transition-state theory on r²SCAN+rVV10 gives the reaction Si-C + HF → Si-F + H-C of one molecule with one Si-C bond in amorphous SiCN:H with a hydrogen content of 39 at.% (simulation cell Si₃₆N₂₂C₂₈H₅₄) (one site picked for a low product, d(Si–C) = 1.89 Å, CN(attacked Si) = 1 H + 1 N + 2 C, CN(leaving C) = 1 H + 3 Si, angles at C = 90°, 110° and 146° to this bond) (remark: not checked against measurements; the glass is a bond-switching model; no tunnelling or back reaction) a lg A at 900 °C (prefactor A in s⁻¹, incl. ZPVE contribution) of 12.2.